1. bare NiSi(010), in the setting Pnma, whose b is the shortest axis, recoil ejection of Si from the surface, kick along the outward normal to the Si atom, which has 4 Si-Ni and 1 Si-Si bonds to the surface and lies 0.01 Å below the highest atom, 1.13 nm² cell at 0 K, one trajectory after a recoil of 7.208 eV: r2SCAN molecular dynamics E<sub>kin</sub>,⊥ of the Si atom at 7.75 fs 6.72 eV, E<sub>kin</sub>,⊥ of the Si atom at 15.96 fs 5.65 eV, E<sub>kin</sub>,⊥ of the Si atom at 23.47 fs 4.54 eV, E<sub>kin</sub>,⊥ of the Si atom at 33.77 fs 3.18 eV, E<sub>kin</sub>,⊥ of the Si atom at 45.98 fs 2.09 eV, E<sub>kin</sub>,⊥ of the Si atom at 60.39 fs 1.36 eV
2. (100)-oriented Si slab with a 2×1 reconstruction and every dimer atom singly terminated by F, recoil ejection of Si from the surface, Si launched straight out along the surface normal, E<sub>recoil</sub> = 13.61 eV, 4×Si-Si bonds, 2.71 Å under the highest atom, A = 1.18 nm², T = 0 K, one run: r2SCAN molecular dynamics E<sub>kin</sub>,⊥ of the Si atom at 5.68 fs 12.02 eV, E<sub>kin</sub>,⊥ of the Si atom at 11.96 fs 9.08 eV, E<sub>kin</sub>,⊥ of the Si atom at 17.87 fs 7.23 eV, E<sub>kin</sub>,⊥ of the Si atom at 25.79 fs 5.42 eV, E<sub>kin</sub>,⊥ of the Si atom at 34.72 fs 4.29 eV, E<sub>kin</sub>,⊥ of the Si atom at 44.52 fs 3.59 eV